Calculated properties

| Compound | Case | Method | Remark | Energy gained by binding 2 separate interstitial H atoms from 5.8 Å into a-InGaZn4O7 (positive if bound), E_F at the middle of the a-InGaZn4O7 band gap [eV] |
|---|---|---|---|---|
| complex of a Zn vacancy and 2 added H near the a-HfO2/a-InGaZn4O7 interface | distance from interface 1 into the amorphous InGaZn4O7: 2.2 Å | r²SCAN | one site in one model; includes a wider rearrangement of the stack; binding against interstitial H probably comes from the glass's unlike sites, not an attraction; not checked against measurements | 1.69 |